Calculated properties

Formula  Space group  Functional  Result
ordered BeSe<sub>0.5</sub>S<sub>0.5</sub>  P6<sub>3</sub>mc  HSE06 hybrid DFT  hole mass in HSE06, in the lightest direction 0.38 mₑ; hole mass in HSE06, in the heaviest direction 1.58 mₑ; least vertical distance from the holes' band to the next, near its edge, in HSE06 0.13 eV; assured density-of-states mass of the holes in HSE06 0.55 mₑ
GeMoO<sub>5</sub>  P4/n  r²SCAN+U  density 4.74 g/cm³; energy above competing phases 54 meV/atom